Calculated properties

formula & space group & case & method & principal ¹⁴N hyperfine value (smallest in size) [MHz] & principal ¹⁴N hyperfine value (middle in size) [MHz] & principal ¹⁴N hyperfine value (largest in size) [MHz] & core-polarization part of the isotropic ¹⁴N hyperfine coupling [MHz] \\
\hline
wurtzite AlN & P6$_3$mc & (S$_\text{N}$–S$_\text{N}$) defect complex, charge -1, spin 1/2, about Cs symmetry, nucleus: N with 4 Al at 1.83 to 1.89 Å, 1.89 Å from the atom with the most spin, mean of 2 alike & hybrid DFT (HSE06) & 37.1 & 37.3 & 43.2 & -1.15 \\